{"compound": "the reaction H2* → 2 H* on Ru(0001) precovered with 1.3 cymene per nm²", "system": "1.59 nm² cell, cymene: p-cymene", "method": "r²SCAN+rVV10//rev-vdW-DF2", "remark": "the same calculation in rev-vdW-DF2 missed its lab check on clean surfaces' barriers; an adsorbed state may be short-lived; the top lies below the separated reactants or products", "activation energy from the adsorbed reactant [eV]": -0.06}
{"compound": "amorphous mixed oxide of indium, gallium and zinc in the atomic proportions 2:1:2", "system": "Ga atom (bonded to 5 O; 2.96 Å from the defect) at interstitial H (charge -1; as H on metal; nearest metals In at 1.8 Å, In at 2.0 Å, In at 3.0 Å, Ga at 3.0 Å and Zn at 3.2 Å)", "method": "DFT (r2SCAN)", "remark": "not checked against measurements; a learned potential made the glass; usually not the lowest form at this charge; without the cell's charged background, about 0.2 eV higher per unit of positive charge; with the core hole its sign may differ", "initial-state Ga 1s core-level binding energy shift relative to the Ga average in the defect-free film [eV]": -0.07, "initial-state Ga 1s core-level binding energy shift relative to the same atom in the defect-free structure [eV]": -0.03}
{"compound": "β-Si₃N₄(0001) with surface densities of 6.0 nm⁻² NH₂ and 6.0 nm⁻² NH, following replacement of 6.0 nm⁻² NH₂ with Br", "system": "reaction NH2(surface) + 1/2 Br2(g) → Br(surface) + 1/2 N2(g) + H2(g), cell area 1.50 nm²", "method": "HSE06//r²SCAN+rVV10", "remark": "not checked against measurements", "mean differential reaction energy over the range from zero to this coverage [eV]": 0.32}
{"compound": "clean (101̄0)-oriented AlN surface", "system": "O atom (bonded to H and C, and to Al of the surface) of intact adsorbed acetylacetone (enol), surface coverage 1.08 nm⁻²", "method": "r²SCAN+rVV10", "remark": "at best metastable, as a reacted form is lower", "length of the O–H bond [angstrom]": 0.96, "length of the O–C bond [angstrom]": 1.57, "O(adsorbate)-Al(surface) bond distance [angstrom]": 1.92, "vertical distance above the highest heavy atom of the adsorbate-free surface [angstrom]": 1.5}
{"compound": "nitrogen substituting for oxygen in amorphous indium gallium zinc oxide (In:Ga:Zn = 2:3:1)", "method": "DD-PBE0", "remark": "a learned potential made the glass; not checked against measurements, and a related check on crystals missed; a single hole may be bound too weakly", "standard deviation of the (+1/0) charge transition level over sites [eV]": 0.52, "standard deviation of the (0/-1) charge transition level over sites [eV]": 0.24, "intersite standard deviation of the height of the (+1/0) level above the top of the valence band [eV]": 0.47, "intersite standard deviation of the height of the (0/-1) level above the top of the valence band [eV]": 0.30}
{"compound": "aqueous cleavage of the Si-O bond of Si(OSi(OH)3)2(OH)-OSi(OH)3 (a cluster model of SiO2) by OH⁻", "system": "extra explicit waters: 3, etchant: 1 M, mechanism: associative", "method": "ωB97M-V/SMD//B3LYP-D4", "remark": "this method missed its lab check", "electronic energy ΔE of the prereaction complex referenced to the free reactants [kJ mol⁻¹]": -130.4, "electronic energy of the first transition state (Si-O bond formation) relative to the separated reactants [kJ mol⁻¹]": -80.9, "electronic energy of adduct IM1 with respect to the separated reactants [kJ mol⁻¹]": -82.5, "E_el(TS2, H transfer) − E_el(separated reactants) [kJ mol⁻¹]": -81.9, "ΔE_elec of INT2 (adduct) vs. separated reactants [kJ mol⁻¹]": -103.3, "electronic energy of TS3 (Si-O bond cleavage) relative to the separated reactants [kJ mol⁻¹]": -75.8}
{"compound": "Si(100)-(2×1) slab with one OH at the same end of every dimer in a row and one H at the opposite end", "system": "O atom (in CO2; bonded to C) of reacted CO2 (inserted into a surface Si-Si bond), surface coverage 0.85 nm⁻²", "method": "PBEsol ΔSCF on r²SCAN+rVV10 geometries", "remark": "not checked against measurements; other products may be lower; less sure, as electrons probably drifted into a level that the hole pulls down", "O 1s BE shift (reference: O attached to C in CO₂ vapor) [eV]": -5.44}
{"compound": "3C-SiC", "space_group": "F-43m", "system": "Ca on Si's site", "method": "hybrid DFT (HSE06)", "remark": "a further charge may be stable", "lowest stable defect charge state [e]": -2}